First-principles data

NiAl (nickel monoaluminide) [Pm-3m] (in shear on (110) along [001], other stresses relaxed) was studied in r2SCAN meta-GGA (remark: past the first instability in r2SCAN), where its separation of the nickel–aluminum neighbours most extended by the load when sheared to 21% strain equals 2.806 Å, its separation of the nickel–aluminum neighbours most extended by the load when sheared to 24.5% strain equals 2.870 Å, its separation of the nickel–aluminum neighbours most extended by the load when sheared to 28% strain equals 2.935 Å and its separation of the nickel–aluminum neighbours most extended by the load when sheared to 31.5% strain equals 2.999 Å.